## gas-phase dissociative ionization e⁻ + SnH2Et → SnH2 + C2H5⁺ + 2 e⁻
PBE0-D3(BJ)//ωB97X-D3(BJ) results
remark: not checked against measurements
thermochemical threshold energy at 0 K: 9.73 eV

## gas-phase dissociative electron attachment e⁻ + AlH2(SiMe3) → AlH(SiMe3)⁻ + H
ωB97M-V//ωB97X-D3(BJ) results
remark: not checked against measurements
thermochemical threshold energy at 0 K: 2.24 eV

## the gas-phase ion-pair formation e⁻ + AlMe(OSiMe3) → AlMe⁺ + OSiMe3⁻ + e⁻
ωB97M-V//ωB97X-D3(BJ) results
remark: not checked against measurements
thermochemical threshold energy at 0 K: 8.90 eV

## the gas-phase dissociative ionization e⁻ + AlEtCl2 → AlEtCl + Cl⁺ + 2 e⁻
CCSD(T)//ωB97X-D3(BJ) results
remark: not checked against measurements
thermochemical threshold energy at 0 K: 18.01 eV

## dissociative electron attachment to gas-phase InH₂(OH₂) yielding H⁻ and InH(OH₂)
ωB97M-V//ωB97X-D3(BJ) results
remark: not checked against measurements
thermochemical threshold energy at 0 K: 0.78 eV

## the gas-phase dissociative electron attachment e⁻ + TiF4(OH2) → TiF3(OH2)⁻ (as loosely held pieces) + F
ωB97M-V//ωB97X-D3(BJ) results
remark: not checked against measurements; a ground state's spin is unsure
thermochemical threshold energy at 0 K: 4.59 eV

## the gas-phase dissociative electron attachment e⁻ + POF3 → PF3 + O⁻
ωB97M-V//ωB97X-D3(BJ) results
remark: not checked against measurements
thermochemical threshold energy at 0 K: 3.97 eV

## gas-phase electron-impact dissociative ionization e + SiH₂ → SiH⁺ + H + 2e
CCSD(T)//ωB97X-D3(BJ) results
remark: not checked against measurements
thermochemical threshold energy at 0 K: 11.16 eV

## the gas-phase dissociative electron attachment e⁻ + TiCl(OMe)3 → Ti(OMe)3 + Cl⁻
B2GP-PLYP-D3(BJ)//ωB97X-D3(BJ) results
remark: not checked against measurements
thermochemical threshold energy at 0 K: 0.90 eV

## the gas-phase dissociative electron attachment e⁻ + Co(CO)2(NO) → Co(CO)2⁻ + NO
ωB97M-V//ωB97X-D3(BJ) results
remark: not checked against measurements; spin-contaminated; a ground state's spin is unsure
thermochemical threshold energy at 0 K: 0.82 eV

## the gas-phase dissociative ionization e⁻ + ZnCl2(OH2) → ZnCl(OH2)⁺ + Cl + 2 e⁻
CCSD(T)//ωB97X-D3(BJ) results
remark: not checked against measurements
thermochemical threshold energy at 0 K: 11.30 eV

## gas-phase dissociative ionization e⁻ + SiMe2I2 → SiMe2I⁺ + I + 2 e⁻
PBE0-D3(BJ)//ωB97X-D3(BJ) results
remark: not checked against measurements
thermochemical threshold energy at 0 K: 9.93 eV

## ionizing collision of an electron with a free RuO₂F₂ molecule producing RuOF₂ + O⁺ + 2e
ωB97M-V//ωB97X-D3(BJ) results
remark: not checked against measurements
thermochemical threshold energy at 0 K: 17.00 eV

## formation of the GaF₂⁺/F⁻ ion pair in electron collisions with free GaF₃ molecules
PBE0-D3(BJ)//ωB97X-D3(BJ) results
remark: not checked against measurements
thermochemical threshold energy at 0 K: 11.03 eV

## gas-phase ion-pair formation e⁻ + SiMe3(OPh) → SiMe3⁺ + OPh⁻ + e⁻
B2GP-PLYP-D3(BJ)//ωB97X-D3(BJ) results
remark: not checked against measurements
thermochemical threshold energy at 0 K: 8.28 eV

## gas-phase dissociative ionization e⁻ + SnMeI2 → SnMeI⁺ + I + 2 e⁻
B2GP-PLYP-D3(BJ)//ωB97X-D3(BJ) results
remark: not checked against measurements
thermochemical threshold energy at 0 K: 9.66 eV

## the gas-phase dissociative ionization e⁻ + Fe(CO)3(NCMe) → Fe(CO)3 + MeCN⁺ + 2 e⁻, NCMe: acetonitrile
B2GP-PLYP-D3(BJ)//ωB97X-D3(BJ) results
remark: not checked against measurements; spin-contaminated
thermochemical threshold energy at 0 K: 12.96 eV

## gas-phase dissociative electron attachment e⁻ + FeCp(SiH3)(CO)2 → FeCp(SiH3)(CO)⁻ + CO
PBE0-D3(BJ)//ωB97X-D3(BJ) results
remark: not checked against measurements; the double hybrid and the other functionals disagree
thermochemical threshold energy at 0 K: 0.33 eV

## the gas-phase dissociative electron attachment e⁻ + Sn(allyl)2 → Sn(allyl) + allyl⁻
r2SCAN-D4//ωB97X-D3(BJ) results
remark: not checked against measurements
thermochemical threshold energy at 0 K: 1.23 eV

## gas-phase dissociative electron attachment e⁻ + ZrCl3(OtBu) → ZrCl3⁻ + OtBu
r2SCAN-D4//ωB97X-D3(BJ) results
remark: not checked against measurements; a ground state's spin is unsure
thermochemical threshold energy at 0 K: 3.73 eV

## gas-phase ion-pair formation e⁻ + RhCp(CO)(PF3) → RhCp(PF3)⁻ + CO⁺ + e⁻
B2GP-PLYP-D3(BJ)//ωB97X-D3(BJ) results
remark: not checked against measurements
thermochemical threshold energy at 0 K: 14.84 eV

## gas-phase dissociative electron attachment e⁻ + MoO2Cl(OtBu) → MoOCl(OtBu) + O⁻
B2GP-PLYP-D3(BJ)//ωB97X-D3(BJ) results
remark: not checked against measurements
thermochemical threshold energy at 0 K: 5.30 eV

## gas-phase dissociative ionization e⁻ + n-C6H14 → CH3CHCH2CH2CH2CH3⁺ + H + 2 e⁻, parent molecule: hexane
B2GP-PLYP-D3(BJ)//ωB97X-D3(BJ) results
remark: this method's mean absolute error is over its lab check's limit
thermochemical threshold energy at 0 K: 11.06 eV

## the gas-phase dissociative electron attachment e⁻ + ClOF → ClF + O⁻
ωB97M-V//ωB97X-D3(BJ) results
remark: not checked against measurements
thermochemical threshold energy at 0 K: 0.20 eV